Calculated properties

DFT-PBEsol gives MgTi6Ru6Al2Bi2 in I-4m2 a net magnetization of 0.00 μ_B/atom.
DFT (r2SCAN) gives the (0001) surface of Gd2Th2UO10 in R-3m, no. 166 (on: anion) an E_ads(H) on an anion of -0.97 eV.
DFT (r2SCAN) predicts that ThB2C in R-3m, no. 166 has a modulus of rigidity of 131 GPa and an elastic modulus (E) of 318 GPa.
DFT (r2SCAN) predicts that Co3Pt in Pm-3m has a largest atomic magnetic moment of 2.12 μ_B, a saturation magnetic polarisation Js of 1.52 T, a magnitude of the spin polarisation P at the Fermi energy of 67 % and a FM stabilisation energy against the most favourable competing order of 165 meV per magnetic atom. As measured, Co3Pt (hexagonal, P63/mmc) has a saturation magnetisation of 1.38 T (298 K).
HSEsol gives Cs24Sn7Sb2Te23 in P1 an average volume per atom of 45.8 Å3/atom.
hybrid DFT (HSE06) predicts that Hf2V6O19 in I4/m, no. 87 has a calculated smallest valence-to-conduction band separation at the same k-point of 2.99 eV, a theoretical density of 3.37 g/cm^3 and a decomposition energy (negative if stable) of 69 meV/atom.
RPA, on RPBE's structures predicts that the (0001) surface of merenskyite (PdTe2) has an E_ads^RPA(OH) of 0.99 eV, an O adsorption energy (RPA) of 1.92 eV and an E_ads(O) − E_ads(OH) (RPA) of 0.93 eV.
r²SCAN+rVV10 gives a neutral Hg vacancy defect (v_Hg) in Th4AgHg in I422, no. 97 a vacancy-induced Δμ_tot of 0.00 μ_B.